Simulation summary

single Re atom on freestanding pristine monolayer 1T-ZrS2, relaxed adsorbed position, 48 atoms per periodic cell of the sheet
functional: HSE06+rVV10 on r2SCAN+rVV10 geometries
top filled electronic level, measured from the vacuum level on the side where the atom sits: -5.83 eV
lowest unoccupied molecular orbital (LUMO) energy with respect to the vacuum on the atom's side of the sheet: -4.99 eV

one Co atom on free-standing monolayer 1T-PtSe2 with two Se vacancies, one in each face and as close as they can be, where it lands, in a periodic sheet of 46 atoms
functional: r2SCAN+rVV10
top filled electronic level, measured from the vacuum level on the side where the atom sits: -5.14 eV
lowest unoccupied molecular orbital (LUMO) energy with respect to the vacuum on the atom's side of the sheet: -4.62 eV

one Al atom on free-standing monolayer 1H-MoS2 with O in place of both S atoms of one column, where it lands, in a periodic sheet of 81 atoms
functional: r2SCAN+rVV10
remark: the spin state depends on the k-mesh
top filled electronic level, measured from the vacuum level on the side where the atom sits: -4.47 eV
lowest unoccupied molecular orbital (LUMO) energy with respect to the vacuum on the atom's side of the sheet: -4.37 eV

Rh/1H-WS2 free-standing monolayer with a four-S vacancy cluster made of two adjacent empty columns (one Rh atom), relaxed adsorbed position, 77 atoms per periodic cell of the sheet
functional: r2SCAN+rVV10
top filled electronic level, measured from the vacuum level on the side where the atom sits: -5.45 eV
lowest unoccupied molecular orbital (LUMO) energy with respect to the vacuum on the atom's side of the sheet: -4.92 eV

one In atom on suspended single-layer 1T-ZrS2 with a closest-spaced pair of V_S, one per face, relaxed adsorbed position, 46 atoms per periodic cell of the sheet
functional: HSE06+rVV10 on r2SCAN+rVV10 geometries
remark: the spin state depends on the k-mesh
top filled electronic level, measured from the vacuum level on the side where the atom sits: -5.06 eV
lowest unoccupied molecular orbital (LUMO) energy with respect to the vacuum on the atom's side of the sheet: -4.75 eV

one Y atom on free-standing monolayer h-BN with a 21.8° tilt boundary of pentagons and heptagons, with B-B bonds, where it lands from above, in a periodic sheet of 96 atoms
functional: r2SCAN+rVV10
remark: the cell has a second, opposite boundary
top filled electronic level, measured from the vacuum level on the side where the atom sits: -3.32 eV
lowest unoccupied molecular orbital (LUMO) energy with respect to the vacuum on the atom's side of the sheet: -2.34 eV

Re single atom on pristine 1H-phase WSe2 monolayer, free-standing, relaxed adsorbed position, 81 atoms per periodic cell of the sheet
functional: r2SCAN+rVV10
top filled electronic level, measured from the vacuum level on the side where the atom sits: -4.64 eV
lowest unoccupied molecular orbital (LUMO) energy with respect to the vacuum on the atom's side of the sheet: -3.94 eV

free-standing pristine monolayer 1H-WSe2, at 4% biaxial tension
functional: HSE06+rVV10 on r2SCAN+rVV10 geometries
absolute HOMO level on the vacuum scale: -5.66 eV
absolute LUMO level on the vacuum scale: -4.18 eV

one Ag atom on substrate-free monolayer 1H-WS2 with a W-centred vacancy including three of its first-shell S atoms (cut from the top face), as adsorbed, incident from above, supercell with 77 atoms in the sheet
functional: HSE06+rVV10 on r2SCAN+rVV10 geometries
top filled electronic level, measured from the vacuum level on the side where the atom sits: -5.54 eV
lowest unoccupied molecular orbital (LUMO) energy with respect to the vacuum on the atom's side of the sheet: -4.80 eV

single Mg atom on freestanding pristine monolayer InSe, relaxed adsorbed position, 64 atoms per periodic cell of the sheet
functional: HSE06+rVV10 on r2SCAN+rVV10 geometries
top filled electronic level, measured from the vacuum level on the side where the atom sits: -4.48 eV
lowest unoccupied molecular orbital (LUMO) energy with respect to the vacuum on the atom's side of the sheet: -3.74 eV

free-standing pristine monolayer h-BN, at 2% biaxial tension
functional: r2SCAN+rVV10
absolute HOMO level on the vacuum scale: -6.12 eV
absolute LUMO level on the vacuum scale: -0.92 eV

one In atom on suspended single-layer 1H-WSe2 with two vertically aligned Se vacancies, one per face, relaxed adsorbed position, 79 atoms per periodic cell of the sheet
functional: r2SCAN+rVV10
top filled electronic level, measured from the vacuum level on the side where the atom sits: -4.60 eV
lowest unoccupied molecular orbital (LUMO) energy with respect to the vacuum on the atom's side of the sheet: -4.18 eV

one In atom on free-standing monolayer 1H-MoS2 with one S vacancy in the upper face, at 4% biaxial tension, where it lands from above, in a periodic sheet of 80 atoms
functional: HSE06+rVV10 on r2SCAN+rVV10 geometries
top filled electronic level, measured from the vacuum level on the side where the atom sits: -5.99 eV
lowest unoccupied molecular orbital (LUMO) energy with respect to the vacuum on the atom's side of the sheet: -4.76 eV

single In atom on a freestanding hexagonal-phase SiO2 bilayer, pristine, relaxed adsorbed position, 84 atoms per periodic cell of the sheet
functional: r2SCAN+rVV10
top filled electronic level, measured from the vacuum level on the side where the atom sits: -2.99 eV
lowest unoccupied molecular orbital (LUMO) energy with respect to the vacuum on the atom's side of the sheet: -2.49 eV

single W atom on freestanding pristine monolayer GaSe, relaxed adsorbed position, 64 atoms per periodic cell of the sheet
functional: r2SCAN+rVV10
top filled electronic level, measured from the vacuum level on the side where the atom sits: -4.60 eV
lowest unoccupied molecular orbital (LUMO) energy with respect to the vacuum on the atom's side of the sheet: -3.62 eV

one Ca atom on substrate-free monolayer 1H-MoS2 with a Mo-centred vacancy including three of its first-shell S atoms (cut from the top face), as adsorbed, incident from above, supercell with 77 atoms in the sheet
functional: r2SCAN+rVV10
top filled electronic level, measured from the vacuum level on the side where the atom sits: -5.50 eV
lowest unoccupied molecular orbital (LUMO) energy with respect to the vacuum on the atom's side of the sheet: -4.91 eV

one Cu atom on free-standing pristine monolayer 1H-MoSe2, where it lands, in a periodic sheet of 81 atoms
functional: HSE06+rVV10 on r2SCAN+rVV10 geometries
top filled electronic level, measured from the vacuum level on the side where the atom sits: -4.35 eV
lowest unoccupied molecular orbital (LUMO) energy with respect to the vacuum on the atom's side of the sheet: -3.75 eV

one Cu adatom on freestanding perfect h-BN monolayer with the in-plane lattice expanded by 4% biaxially, relaxed adsorbed position, 72 atoms per periodic cell of the sheet
functional: r2SCAN+rVV10
top filled electronic level, measured from the vacuum level on the side where the atom sits: -4.18 eV
lowest unoccupied molecular orbital (LUMO) energy with respect to the vacuum on the atom's side of the sheet: -2.60 eV

free-standing h-BN monolayer with one B vacancy and one Pt adatom, at 2% biaxial tensile strain, relaxed adsorbed position, 71 atoms per periodic cell of the sheet
functional: r2SCAN+rVV10
top filled electronic level, measured from the vacuum level on the side where the atom sits: -4.37 eV
lowest unoccupied molecular orbital (LUMO) energy with respect to the vacuum on the atom's side of the sheet: -3.85 eV

single Ni atom adsorbed on unsupported monolayer h-BN with an O-substituted B vacancy (3 rim sites occupied by O), relaxed adsorbed position, 71 atoms per periodic cell of the sheet
functional: r2SCAN+rVV10
top filled electronic level, measured from the vacuum level on the side where the atom sits: -3.32 eV
lowest unoccupied molecular orbital (LUMO) energy with respect to the vacuum on the atom's side of the sheet: -1.90 eV

Y single atom on defective free-standing 1H-WS2 monolayer with one missing W atom, relaxed adsorbed position, 80 atoms per periodic cell of the sheet
functional: HSE06+rVV10 on r2SCAN+rVV10 geometries
top filled electronic level, measured from the vacuum level on the side where the atom sits: -4.64 eV
lowest unoccupied molecular orbital (LUMO) energy with respect to the vacuum on the atom's side of the sheet: -3.91 eV